Calculated properties

| compound | case | functional | remark | net Bader charge on the molecule [e] | molecular bond length [Å] | max. glass-atom displacement [Å] | glass strain energy [eV] |
|---|---|---|---|---|---|---|---|
| compacted SiO2 glass | one CO molecule, at rest in the lowest-energy site of one cell, centered 2.78 Å from the nearest atom of the pristine glass, shortest contact C–O 2.68 Å | r2SCAN+rVV10 | the glass is a bond-switching model | -0.02 | 1.136 | 0.18 | 0.08 |